First-principles data

Crystal, Symmetry, System, Theory, Remark, Result
BrCo2K5S4, I4mm, -, PET-OMat-S (machine-learned potential), without LO-TO splitting, ω_max(Γ) 283 1/cm
Cl2Cr, Cmc2_1, -, HSE06+D3, not the ground state, G_VRH 9.21 GPa; aggregate Young's modulus Y (VRH) 23.41 GPa; Poisson's ratio (Voigt–Reuss–Hill average) 0.271
CoCrRhSe4, Cm, spins parallel, DFT-r2SCAN, -, max. atomic spin moment m_s 2.857 μ_B
HfLa2MgO6, R-3, -, DFT-HSE06, -, cell volume per atom 13.0 A^3/atom
Hf2Pt6Sc3Ta, Cmmm, -, DFT-r2SCAN, -, crystallographic density D_x 14.34 g/cc; nearest-neighbor distance averaged over all atoms 2.754 Å; lattice parameter a 4.579 Å; lattice parameter b 13.39 Å; lattice constant c 6.960 Å; average nearest-neighbor distance at the 12-coordinate Pt site 2.964 Å
Al4AsNP2, P3m1, at 7.5 GPa, MS1, -, cell volume per atom 17.3 A^3/atom
BiHf4Pd4Sb3, Fmm2, -, rVV10, -, theoretical energy gap 0.00 eV
VAu2, Cmcm, +3.6% biaxial strain in the (010) plane, DFT-HSE06, doubtful, energy relative to the unstrained structure 28.23 meV/atom; average in-plane stress (tensile positive) 6.933 GPa